We ran r²SCAN+rVV10 on the etch step *AlCl + HCl(g) → *AlCl-Cl + H (on 1 Cl) (HCl splitting its H-Cl bond; once the site has reacted with 1 HCl) on Al2O3 (amorphous, clean surface) (Al site with starting neighbours O 1.71 Å, O 1.79 Å, O 1.82 Å, Cl 2.11 Å, cell area 1.11 nm²) (remark: one patch of a glass that a learned potential made; so low a frequency is only rough) and found that its lower-bound value of the transition structure's imaginary frequency is 115 cm^-1. When a bilayer of ZrSSe (Se-Zr-S from the bottom) on SnSe2 with its upper layer shifted 5/12 of the cell's long diagonal from AbC CbA stacking (sites lettered from the bottom, anions in capitals, strained to a common lattice, AbC AcB is at 1/3) is calculated with r²SCAN+rVV10 (remark: not checked against measurements), the E − E(AbC AcB) is 5.90 meV per unit cell, the d_int (distance between the layers' facing atomic planes) is 3.241 Å and the potential step (top vacuum minus bottom vacuum) is 89.8 mV. When a freestanding (110)-oriented rutile TiO2 (P42/mnm) film 6 cation layers thick (p(2×1), clean surfaces, 2 substitutional La at Ti sites with 1 O vacancy per 38 Å² cell, dopants in the surface cation layer) is calculated with LDA on r²SCAN+rVV10 geometries (remark: not checked against measurements), the solution energy (taking up hexagonal La2O3 and giving off rutile TiO2) is 0.189 eV per La and the doping-induced change in the vacuum level difference (dopant-side surface minus opposite surface) is -0.25 eV. We ran DFT-PBEsol on Cu at a Mo site of the coincidence interface joining the (110) face of tetragonal MoSi2 to the (110) face of bcc Ta (one solute atom per 1.06 nm², with Ta strained 1.4% and -3.1% to fit a 3:7 surface-cell match at 24.7° rotation) (remark: the same calculation in r2SCAN missed its lab check; an idealized interface, with no sites tried inside the Ta; the conductor would break within itself first) and found that its Rice-Wang change in work of separation per solute atom, solute on the MoSi2 fracture surface (negative if embrittling) is -1.39 eV. We ran r²SCAN+rVV10//rev-vdW-DF2 on the reaction Hf(CH3)2Cp2* + H* → Hf(CH3)Cp2* + CH4* on Hf/N-terminated HfN(100) (remark: this method puts whole depositions too far uphill; an adsorbed state has a lower form, perhaps behind a barrier) and found that its reaction energy relative to isolated adsorbed species, without coadsorbate interactions is -0.59 eV. When the dissociation of adsorbed HCOOH into adsorbed COOH and H on (CH3)3CN-precovered Mo(110) (2.9 (CH3)3CN per nm²) (in-plane cell area 1.75 nm²) is calculated with r²SCAN+rVV10//rev-vdW-DF2 (remark: the same calculation in rev-vdW-DF2 missed its lab check on clean surfaces' barriers; the clean surface's cell may differ in width), the E_TS(covered) − E_TS(clean), both relative to the gas phase is 0.19 eV. When Cr_W point defect in suspended monolayer 2H-WTe2 is calculated with DFT-HSE06 (remark: the defect holds the carrier little better than the perfect sheet does; such values missed their lab check), the (−/2−) level relative to the valence band maximum is 1.81 eV, the (−/2−) level's depth below the conduction band minimum is -0.28 eV and the absolute (-1/-2) transition level (vacuum level = 0) is -3.19 eV. We ran HSE06 on r²SCAN geometries on an O atom (bonded to 3 Ga; 2.70 Å from the defect) at an O vacancy with one H 3.0 Å away (charge -1; as H on metal; the missing O was bonded to 3 Ga; the metals nearest to the vacant site are Ga at 1.4 Å, Ga at 1.7 Å, Ga at 2.2 Å, Ga at 3.5 Å and Ga at 3.5 Å) in amorphous InGaO_x (In/Ga = 1/5) (remark: such values missed their lab check; a learned potential made the glass; metals trap two of the electrons, and in HSE06 such forms are almost never as stable as charge +1; includes a lasting rearrangement of the glass) and found that its ¹⁷O quadrupolar coupling constant C_Q is 5.90 MHz. When the reaction HCHO* → HCO* + H* on Ru(0001) precovered with 1.9 (EtCp) per nm² (1.59 nm² cell) is calculated with optB88-vdW//rev-vdW-DF2 (remark: the same calculation in rev-vdW-DF2 missed its lab check on clean surfaces' barriers; any barrier to entering the layer is left out), the apparent activation barrier, referenced to the gas-phase reactant is -1.22 eV. When a substitutional cobalt impurity at the indium site in ordered In0.25Al0.75As in P-43m, #215 (atomically ordered alloy, growth limit most favourable to defect formation, cobalt and indium chemical potentials of -0.17 and -0.44 eV, respectively, measured from the elements) is calculated with r²SCAN with HSE06 band edges (remark: not converged with the cell's size; not checked against measurements), the formation energy in the 0 charge state with the Fermi level at the valence band maximum is 1.76 eV. When Pca21 ZrO2 with N replacing 3.12% of the anions and H replacing 3.12% of the anions (Zr32O60N2H2 cell, zero applied stress, homogeneous P reversal with polar → spacer and spacer → polar layer transformation) is calculated with DFT (LDA) (remark: the same calculation in r2SCAN+rVV10 missed its lab check; real films switch at far lower fields), the homogeneous-switching coercive field from the path's steepest slope, forward is 10.0 MV/cm and the backward intrinsic coercive field (maximum-slope estimate from the switching path) is 6.6 MV/cm. When an isolated MgO(100) slab of 7 cation planes built from the B1 (Fm-3m) phase (3×3 cell, bare, 1 Ba_Mg per 79 Å² cell, dopants in the second cation layer) is calculated with one-shot HSE06 on r²SCAN+rVV10 orbitals and geometries (remark: not checked against measurements; the k-mesh can miss a band edge), the IP (surface near the dopants) is 5.84 eV, the ionisation energy of the far face is 6.01 eV, the χ (dopant-side surface) is 1.30 eV, the surface electron affinity on the side of the slab furthest from the dopant atoms is 1.48 eV and the calculated VBM–CBM gap (counting any surface states) is 4.53 eV.